crystal, symmetry, method, lowest optical phonon frequency at Γ (imaginary shown as negative) [cm^-1]
Al₄Pt₃Ru, P4/mmm, DFT-PBEsol, -28.45
Sn₂ScN₃, P3̄m1, DFT-PBEsol, -564.5
WVTa₂C₃, Cm, PET-OMat-S (machine-learned potential), 132.7
Co₇RuTa₄, P2/m, SevenNet-0 (machine-learned potential), 20.72
CsGeF₃, R3c, SevenNet-0 (machine-learned potential), 43.12
ZnAu₂Sc₃, P4/mmm, SevenNet-l3i5 (machine-learned potential), 51.93
Ga₄Al₂SbPAs₄, Cm, MACE-MPA-0 (machine-learned potential), 62.73
AgLiSO₄, I4̄, MACE-MPA-0 (machine-learned potential), 68.66
SiS₂, P2₁/c, r²SCAN+rVV10, 24.90
MoP, P63/mmc, PET-OMat-S (machine-learned potential), 164.4
ordered Mg₀.₄Cd₀.₂Zn₀.₄Se, I4̄m2, PET-OMat-S (machine-learned potential), 41.49
Ni₃PtFe, Cmcm, PET-OMat-S (machine-learned potential), 87.64